First-principles data

An N atom (in C6H16MoN3; bonded to 2 C and Mo) of the adsorbed product of the step O-Mo(NtBu)2(NMe2)* → O-Mo(NtBu)(NMe2)(NH)* + Me2C=CH2 (earlier: Mo(NtBu)2(NMe2)2 binds at O-H and loses NMe2 as HNMe2) on α-cristobalite SiO2(101) with 4.9 single silanols per nm² (coverage 0.61 per nm²) was studied in PBEsol ΔSCF on r2SCAN+rVV10 geometries (remark: its lab check passed, but had no case like this; the product may have lower forms), where its N 1s core-electron binding energy (CEBE) from the adsorbate-free substrate's vacuum level on a scale anchored to one measured line equals 404.29 eV. Within PBEsol ΔSCF on r2SCAN+rVV10 geometries, a surface N atom (bonded to H and 2 Si; 1.8 Å below the surface's top heavy atom; one of 5 alike) of amorphous Si3N4 with 4.3 F and 4.3 NH per nm² (remark: its lab check passed, but had no case like this; one small patch, and a learned potential made the glass; the surface is metastable, as it has a lower form) is found to have a N 1s core ionization energy (vacuum-level reference, calibrated using one measured peak) of 403.42 eV and an EB(N 1s) − EB(substrate N 1s) of 0.49 eV.